Computed values

[r2SCAN] cobalt at the Σ7 (21-30)[0001] symmetric tilt grain boundary in hcp ruthenium, one solute per 0.61 nm² of boundary area (remark: not checked against measurements; the host has moments that may be an artifact): solute energy at the fracture surface, left in place after cleavage, relative to substitutional solution in bulk Ru (negative = segregates) = -0.75 eV
[r2SCAN] amorphous InGaZnO4 of low density (4.75 g/cm³), O atom (bonded to 2 Ga and 2 Zn; 3.44 Å from the defect) at an O vacancy (charge +2; the missing O was bonded to 2 In and 2 Zn; nearest metals Zn at 1.9 Å, Zn at 2.3 Å, In at 2.3 Å, In at 3.0 Å and Zn at 3.3 Å) (remark: not checked against measurements; a learned potential made the glass; the structure isn't a minimum in HSE06; includes a lasting rearrangement of the glass; without the cell's charged background, about 0.2 eV higher per unit of positive charge; with the core hole its sign may differ): initial-state O 1s core-level binding energy shift relative to the O average in the defect-free film = 0.41 eV, initial-state ΔBE(O 1s) vs. the same atom without the defect = -0.30 eV
[PBE0-D3(BJ)//ωB97X-D3(BJ)] MoF2Cl2 + F⁻ channel of DEA to gaseous MoF3Cl2 (remark: not checked against measurements): 0 K thermochemical limit for the reaction = 0.37 eV
[r2SCAN-D4/SMD//B3LYP-D4] attack of aqueous F⁻ on the oxide of SiGe (modeled by the Ge(OH)3-OSi(OH)3 cluster) with rupture of the Ge–O bond, 3 extra explicit H2O, [etchant] = 1 M, associative pathway (remark: this method missed its lab check; the change with temperature is unreliable): log10 of the Eyring rate constant per bond (s⁻¹) at 80 °C and 1 M etchant = 4.4